r2SCAN gives Ti₇V₆N₁₃ (space group R3̄, rhombohedral) a calculated band gap of 0.00 eV. r2SCAN+rVV10 predicts that Hf₂Te₅ (space group P2₁/m, monoclinic) has a density of 7.82 g/cm³, an energy above competing phases of 15 meV/atom, a cohesive energy of 4.53 eV/atom and a states at Fermi level of 0.23 per eV per atom. r2SCAN+rVV10 gives V₂Te₃ (space group C2/m, monoclinic) a magnetic moment of 0.00 μB per atom. r2SCAN+rVV10 predicts that Y₂PtP₂S (space group Pm, monoclinic) has a volume of 19.5 Å³ per atom. r2SCAN predicts that Nb₅Fe₄Pd (space group C2/m, monoclinic) has a largest atomic moment of 2.57 μB, a magnetisation of 0.00 T, a size of the spin polarisation at Fermi level of 0.00 % and a lead of parallel spins over the best other order of -22 meV per magnetic atom. r2SCAN predicts that Mg₂HfCrC₂N₂ (space group P6₃/mmc, hexagonal) has a formation energy of -0.74 eV per atom. r2SCAN gives CuAuCdO (space group Pc, monoclinic) a volume of 13.9 Å³ per atom. r2SCAN+rVV10 predicts that RuTaO₅ (space group P2/m, monoclinic) has a volume of 13.2 Å³ per atom. r2SCAN gives AuRuO₂ (space group C2/m, monoclinic) a formation energy of -0.85 eV per atom. r2SCAN predicts that Y₃N (space group R3̄, rhombohedral) has a largest atomic moment of 0.17 μB, a magnetisation of 0.00 T, a size of the spin polarisation at Fermi level of 0.00 % and a lead of parallel spins over the best other order of -22 meV per magnetic atom. HSE06 gives AlAsO₄ (space group P6̄2c, hexagonal) a calculated band gap of 5.82 eV. r2SCAN predicts that K2Te (space group Fddd) has a density of 3.02 g/cm³ and a cohesive energy of 2.41 eV/atom. Experiment gives K2Te (Fm-3m) a cohesive energy of 2.52 eV per atom (heats of formation). Experiment gives K2Te (fluorite, Fm-3m) a density of 2.52 g/cm³ (pycnometric). r2SCAN gives Cu2RuO4 (space group Imm2) a largest atomic moment of 0.57 μB, a magnetisation of 0.14 T and a size of the spin polarisation at Fermi level of 55 %. HSE06 predicts that Ge₂TcO₆ (space group P1, triclinic) has a calculated least direct gap of 2.72 eV. r2SCAN gives Y₂TaO₅ (space group Cm, monoclinic) a magnetic moment of 0.00 μB per atom. r2SCAN predicts that YRhZn (space group Pnma, orthorhombic) has a magnetic moment of 0.00 μB per atom. r2SCAN predicts that MnNi₂ (space group I4/mmm, tetragonal) has a formation energy of -0.12 eV per atom. r2SCAN+U predicts that Fe₁₇O₂₄ (space group Pm, monoclinic) has a largest atomic moment of 3.95 μB, a magnetisation of 0.36 T and a lead of parallel spins over the best other order of -166 meV per magnetic atom. r2SCAN gives MoMnCo₂ (space group F4̄3m, cubic) a largest atomic moment of 3.04 μB, a magnetisation of 1.50 T, a size of the spin polarisation at Fermi level of 25 % and a lead of parallel spins over the best other order of 86 meV per magnetic atom. r2SCAN predicts that ordered Ta₀.₅Nb₀.₅O₂F (space group P1, triclinic) has a volume of 14.7 Å³ per atom. r2SCAN predicts that the MgAlNbWN₄(102) surface (space group Pbcm, orthorhombic) has a surface energy of 2.57 J/m². HSE06 gives Rb₂ThIrO₆ (space group Fm3̄m, cubic) a volume of 15.1 Å³ per atom. r2SCAN predicts that Ba₂MoSnAs₄ (space group P1̄, triclinic) has a density of 5.33 g/cm³, a cohesive energy of 3.77 eV/atom and a states at Fermi level of 0.236 per eV per atom. r2SCAN+U predicts that Gd₂Ni₂O₅ (space group P4/mmm, tetragonal) has a volume of 11.5 Å³ per atom. HSE06 predicts that Y3IrO6 (space group R-3) has a calculated band gap of 3.85 eV. HSE06 predicts that PX-phase PbTiO₃ has a calculated least direct gap of 3.45 eV. r2SCAN gives Ca7LaCo8N8 (space group I-4m2) a shear modulus of 54 GPa and a Young's modulus of 138 GPa. r2SCAN predicts that CaPdN (space group P4₂/mmc, tetragonal) has a magnetic moment of 0.00 μB per atom. HSE06 gives CuNi₃O₄ (space group Cmmm, orthorhombic) a volume of 9.3 Å³ per atom. r2SCAN gives ZrZn₁₁ (space group Pm3̄m, cubic) a density of 7.55 g/cm³, an energy above competing phases of -3 meV/atom, a cohesive energy of 1.98 eV/atom and a states at Fermi level of 0.17 per eV per atom. r2SCAN predicts that Ag₂GaBO₄ (space group Cmc2₁, orthorhombic) has a density of 6.65 g/cm³ and a cohesive energy of 4.74 eV/atom. r2SCAN predicts that Mo2CoNiPt3 (space group Cm) has a volume of 14.0 Å³ per atom.